crystal, symmetry, theory, interband ε2 (3 eV), interband ε2 (5 eV)
Y2NiIrB2N2, "P-4m2, #115", r²SCAN, 9.4, 5.5
Cu2Zn5, "C2/c, #15", r²SCAN, 20, 4.3